DFT results

Calculations on MgC2 in P42/mnm with r2SCAN meta-GGA yield a formation energy of 0.31 eV per atom. Measurements on it find a formation enthalpy of 21 kcal/mol, or 0.304 eV/atom (298 K).